Within HSE06, B substituting for Si at the type-B NiSi$_{2}$(111)/Si(111) interface (1.95 x 10^14 cm^-2) (remark: a lone dopant may differ; an idealized interface; the same calculation in r2SCAN failed its lab check) is found to have an energy with respect to the main interfacial site when replacing Si in the silicon interior of 0.32 eV, an energy difference ΔE (substitutional site in the 3rd Si atomic plane minus main interfacial site) of 0.21 eV, an E(Si site, 2nd atomic layer of Si) − E(main interface site) of 0.05 eV, an E(Si site, 1st atomic layer of Si) − E(main interface site) of 0.00 eV and an energy for Si-site substitution in the NiSi$_{2}$ interior with respect to the main interfacial site of 0.51 eV.
Within r²SCAN+rVV10, P42/nmc HfO2(101) on monolayer HfS2 (remark: this method missed its lab check) is found to have a clamped-ion relative permittivity of the film in the thickness direction of 4.77.